Simulation summary

Formula; Space group; Method; Result
MgCo6As2P2; Amm2; r2SCAN meta-GGA; "3d orbital population per Co atom (occupied states) 8.0; barycentre of the filled part of the Co 3d band referenced to the Fermi energy -2.11 eV; 4s orbital population per As atom (occupied states) 1.6; barycentre of the filled part of the As 4s band referenced to the Fermi energy -12.77 eV; 4p orbital population per As atom (occupied states) 3.8; barycentre of the filled part of the As 4p band referenced to the Fermi energy -5.33 eV"
tetragonal Ti₃Rh₁₂Sn; P4/mmm, tetragonal; r2SCAN meta-GGA; "3d orbital population per Ti atom (occupied states) 2.7; barycentre of the filled part of the Ti 3d band referenced to the Fermi energy -2.39 eV; 4d orbital population per Rh atom (occupied states) 8.2; barycentre of the filled part of the Rh 4d band referenced to the Fermi energy -2.77 eV; 5s orbital population per Sn atom (occupied states) 1.4; barycentre of the filled part of the Sn 5s band referenced to the Fermi energy -8.05 eV"
monoclinic RbUOS₂; P2₁/m, monoclinic; r2SCAN+rVV10; "4p orbital population per Rb atom (occupied states) 6.0; VBM-referenced center of mass of the occupied Rb 4p partial DOS -10.16 eV; 6d orbital population per U atom (occupied states) 2.0; VBM-referenced center of mass of the occupied U 6d partial DOS -3.40 eV; 5f orbital population per U atom (occupied states) 2.7; VBM-referenced center of mass of the occupied U 5f partial DOS -1.44 eV"
triclinic C₁₀H₁₄B₂Cl₄N₂O₄Pd; P-1, triclinic; r2SCAN+rVV10; "2p orbital population per N atom (occupied states) 3.5; VBM-referenced center of mass of the occupied N 2p partial DOS -7.58 eV; 1s orbital population per H atom (occupied states) 0.6; VBM-referenced center of mass of the occupied H 1s partial DOS -6.99 eV; 4d orbital population per Pd atom (occupied states) 8.8; VBM-referenced center of mass of the occupied Pd 4d partial DOS -1.35 eV"
hexagonal Ca₅As₃H; P6₃/mcm, hexagonal; r2SCAN meta-GGA; "4s orbital population per As atom (occupied states) 1.8; VBM-referenced center of mass of the occupied As 4s partial DOS -10.53 eV; 4p orbital population per As atom (occupied states) 4.9; VBM-referenced center of mass of the occupied As 4p partial DOS -2.42 eV; 1s orbital population per H atom (occupied states) 1.6; VBM-referenced center of mass of the occupied H 1s partial DOS -4.42 eV"
orthorhombic Ti₃FeN; Cmcm, orthorhombic; r2SCAN meta-GGA; "3d orbital population per Ti atom (occupied states) 2.8; barycentre of the filled part of the Ti 3d band referenced to the Fermi energy -1.91 eV; 3d orbital population per Fe atom (occupied states) 6.9; barycentre of the filled part of the Fe 3d band referenced to the Fermi energy -1.82 eV; 2p orbital population per N atom (occupied states) 4.2; barycentre of the filled part of the N 2p band referenced to the Fermi energy -5.02 eV"
rhombohedral La₄Mg₃Al; R-3m, rhombohedral; r2SCAN meta-GGA; "5d orbital population per La atom (occupied states) 2.6; barycentre of the filled part of the La 5d band referenced to the Fermi energy -1.20 eV; 4f orbital population per La atom (occupied states) 0.1; barycentre of the filled part of the La 4f band referenced to the Fermi energy -0.71 eV; 3p orbital population per Al atom (occupied states) 2.2; barycentre of the filled part of the Al 3p band referenced to the Fermi energy -1.32 eV"
rhombohedral Rb₂MgMnCl₆; R-3m, rhombohedral; r2SCAN+U+rVV10; "4p orbital population per Rb atom (occupied states) 6.0; VBM-referenced center of mass of the occupied Rb 4p partial DOS -9.48 eV; 3d orbital population per Mn atom (occupied states) 5.2; VBM-referenced center of mass of the occupied Mn 3d partial DOS -2.84 eV; 3p orbital population per Cl atom (occupied states) 5.7; VBM-referenced center of mass of the occupied Cl 3p partial DOS -2.29 eV"
trigonal YZnAlGe₂; P3m1, trigonal; r2SCAN meta-GGA; "4s orbital population per Ge atom (occupied states) 1.4; barycentre of the filled part of the Ge 4s band referenced to the Fermi energy -9.24 eV; 4p orbital population per Ge atom (occupied states) 3.5; barycentre of the filled part of the Ge 4p band referenced to the Fermi energy -3.07 eV"
rhombohedral AgAsP₂Se₆; R-3, rhombohedral; r2SCAN+rVV10; "4p orbital population per Se atom (occupied states) 4.4; VBM-referenced center of mass of the occupied Se 4p partial DOS -2.94 eV"
rhombohedral Nb₃Fe₈Ga; R3m, rhombohedral; r2SCAN meta-GGA; "4p orbital population per Ga atom (occupied states) 2.7; barycentre of the filled part of the Ga 4p band referenced to the Fermi energy -3.67 eV"
trigonal Y₉In₃C₂; P-3m1, trigonal; r2SCAN meta-GGA; "4d orbital population per Y atom (occupied states) 2.0; barycentre of the filled part of the Y 4d band referenced to the Fermi energy -1.97 eV; 5s orbital population per In atom (occupied states) 1.2; barycentre of the filled part of the In 5s band referenced to the Fermi energy -5.76 eV; 5p orbital population per In atom (occupied states) 2.6; barycentre of the filled part of the In 5p band referenced to the Fermi energy -1.68 eV"
trigonal Mg₄CdTe₅; P3m1, trigonal; r2SCAN+rVV10; "4d orbital population per Cd atom (occupied states) 10; VBM-referenced center of mass of the occupied Cd 4d partial DOS -8.06 eV; 5s orbital population per Te atom (occupied states) 1.9; VBM-referenced center of mass of the occupied Te 5s partial DOS -10.38 eV; 5p orbital population per Te atom (occupied states) 5.3; VBM-referenced center of mass of the occupied Te 5p partial DOS -1.79 eV"
triclinic V₄OF₁₁; P1, triclinic; r2SCAN+U; "3d orbital population per V atom (occupied states) 2.9; VBM-referenced center of mass of the occupied V 3d partial DOS -3.07 eV; 2p orbital population per O atom (occupied states) 4.6; VBM-referenced center of mass of the occupied O 2p partial DOS -4.22 eV; 2p orbital population per F atom (occupied states) 5.6; VBM-referenced center of mass of the occupied F 2p partial DOS -5.23 eV"
tetragonal NaAlTe₂; I4/mcm, tetragonal; r2SCAN+rVV10; "3p orbital population per Al atom (occupied states) 1.8; 5s orbital population per Te atom (occupied states) 1.7; VBM-referenced center of mass of the occupied Te 5s partial DOS -10.52 eV; 5p orbital population per Te atom (occupied states) 4.6; VBM-referenced center of mass of the occupied Te 5p partial DOS -1.99 eV"
monoclinic C₈H₁₀; P2₁/c, monoclinic; r2SCAN+rVV10; "2p orbital population per C atom (occupied states) 3.2; VBM-referenced center of mass of the occupied C 2p partial DOS -4.27 eV; 1s orbital population per H atom (occupied states) 0.7; VBM-referenced center of mass of the occupied H 1s partial DOS -4.67 eV"